Simulation summary

Within r²SCAN with half a core hole, an O atom (neighbours Ga at 1.83 Å (which has 4 O), Ga at 1.88 Å (4 O), Ga at 1.90 Å (4 O)) in amorphous gallium zinc oxide with an atomic Ga:Zn ratio of 1:1 (defect-free, quenched sample 6, 1 eV broadening, energy scale calibrated to ZnO's measured peak) (remark: not checked against measurements; a learned potential made the glass) is found to have an O K-edge absorption cross section at the 1st of 2 peaks of 1.04 Mb and an O K-edge absorption cross section at the 2nd of 2 peaks of 1.15 Mb. An O atom (neighbours Ga at 1.97 Å (which has 6 O), In at 2.06 Å (5 O), In at 2.22 Å (6 O), Ga at 2.30 Å (5 O); 2.05 Å from the defect) at an O vacancy (charge +2; the missing O was bonded to 2 In and 1 Ga; nearest metals In at 2.2 Å, In at 2.2 Å, Ga at 2.9 Å, In at 3.1 Å and Ga at 3.2 Å) in amorphous indium gallium oxide with an atomic In:Ga ratio of 2:1 (1 eV broadening, energy scale calibrated to ZnO's measured peak) was studied in LAK with a full core hole on r²SCAN geometries (remark: not checked against measurements; a learned potential made the glass), where its O K-edge absorption cross section at the 1st of 3 peaks equals 0.89 Mb, its O K-edge absorption cross section at the 2nd of 3 peaks equals 0.59 Mb and its σ_abs at the 3rd of 3 O K-edge peaks equals 0.69 Mb. Within LAK with a full core hole on r²SCAN geometries, an O atom (neighbours Zn at 1.94 Å (which has 4 O), Zn at 1.95 Å (4 O), In at 2.08 Å (5 O)) in amorphous indium zinc oxide with an atomic In:Zn ratio of 2:1 (defect-free, quenched sample 7, 1 eV broadening, energy scale calibrated to ZnO's measured peak) (remark: not checked against measurements; a learned potential made the glass) is found to have an O K-edge absorption cross section at the 1st of 4 peaks of 1.07 Mb, an O K-edge absorption cross section at the 2nd of 4 peaks of 0.57 Mb, a σ_abs at the 3rd of 4 O K-edge peaks of 0.62 Mb and a photoabsorption cross-section σ at O K-edge peak 4 of 4 of 0.48 Mb. An O atom (neighbours Zn at 1.91 Å (which has 4 O), Zn at 1.95 Å (5 O), In at 2.05 Å (5 O)) in In-Ga-Zn oxide (amorphous, 2:2:1 metal atomic ratio) (defect-free, quenched sample 5, rearranged to a lower form, 1 eV broadening, energy scale calibrated to ZnO's measured peak) was studied in r²SCAN with a full core hole (remark: not checked against measurements; a learned potential made the glass), where its O K-edge absorption cross section at the 1st of 4 peaks equals 0.55 Mb, its O K-edge absorption cross section at the 2nd of 4 peaks equals 0.89 Mb, its σ_abs at the 3rd of 4 O K-edge peaks equals 0.75 Mb and its photoabsorption cross-section σ at O K-edge peak 4 of 4 equals 0.61 Mb. An O atom (neighbours Ga at 1.86 Å (which has 4 O), Ga at 1.88 Å (4 O), In at 2.10 Å (6 O); 2.23 Å from the defect) at an O vacancy (charge 0; the missing O was bonded to 3 In and 1 Ga; nearest metals In at 1.7 Å, Ga at 2.1 Å, In at 2.3 Å, In at 2.4 Å and Ga at 3.0 Å) in amorphous indium gallium oxide with an atomic In:Ga ratio of 1:2 (1 eV broadening, energy scale calibrated to ZnO's measured peak) was studied in LAK with a full core hole on r²SCAN geometries (remark: not checked against measurements; a learned potential made the glass), where its O K-edge absorption cross section at the 1st of 3 peaks equals 0.96 Mb, its O K-edge absorption cross section at the 2nd of 3 peaks equals 0.86 Mb and its σ_abs at the 3rd of 3 O K-edge peaks equals 0.40 Mb. Within r²SCAN with half a core hole, an O atom (neighbours Ga at 1.85 Å (which has 4 O), In at 2.09 Å (5 O), In at 2.14 Å (5 O)) in In-Ga-Zn oxide (amorphous, 2:3:1 metal atomic ratio) (defect-free, quenched sample 7, 1 eV broadening, energy scale calibrated to ZnO's measured peak) (remark: not checked against measurements; a learned potential made the glass) is found to have an O K-edge absorption cross section at the 1st of 6 peaks of 0.93 Mb, an O K-edge absorption cross section at the 2nd of 6 peaks of 0.83 Mb, a σ_abs at the 3rd of 6 O K-edge peaks of 0.75 Mb, a photoabsorption cross-section σ at O K-edge peak 4 of 6 of 0.89 Mb, a photoabsorption cross-section σ at O K-edge peak 5 of 6 of 0.54 Mb and a photoabsorption cross-section σ at O K-edge peak 6 of 6 of 0.48 Mb. An O atom (neighbours In at 2.13 Å (which has 5 O), In at 2.29 Å (5 O), In at 2.32 Å (6 O), In at 2.33 Å (5 O); 2.4 Å from the defect) at an O vacancy (charge 0; the missing O was bonded to 3 In; nearest metals In at 1.9 Å, In at 1.9 Å, In at 2.5 Å, In at 3.0 Å and Ga at 3.4 Å) in In-Ga-Zn oxide (amorphous, 3:2:1 metal atomic ratio) (1 eV broadening, energy scale calibrated to ZnO's measured peak) was studied in LAK with a full core hole on r²SCAN geometries (remark: not checked against measurements; a learned potential made the glass), where its O K-edge absorption cross section at the 1st of 4 peaks equals 1.16 Mb, its O K-edge absorption cross section at the 2nd of 4 peaks equals 0.58 Mb, its σ_abs at the 3rd of 4 O K-edge peaks equals 0.56 Mb and its photoabsorption cross-section σ at O K-edge peak 4 of 4 equals 0.56 Mb. An O atom (neighbours Zn at 1.93 Å (which has 4 O), Zn at 1.99 Å (4 O), Zn at 2.04 Å (4 O), Zn at 2.07 Å (5 O)) in amorphous indium zinc oxide with an atomic In:Zn ratio of 1:5 (defect-free, quenched sample 2, 1 eV broadening, energy scale calibrated to ZnO's measured peak) was studied in r²SCAN with half a core hole (remark: not checked against measurements; a learned potential made the glass), where its O K-edge absorption cross section at the 1st of 5 peaks equals 0.93 Mb, its O K-edge absorption cross section at the 2nd of 5 peaks equals 1.05 Mb, its σ_abs at the 3rd of 5 O K-edge peaks equals 1.08 Mb, its photoabsorption cross-section σ at O K-edge peak 4 of 5 equals 0.86 Mb and its photoabsorption cross-section σ at O K-edge peak 5 of 5 equals 0.48 Mb.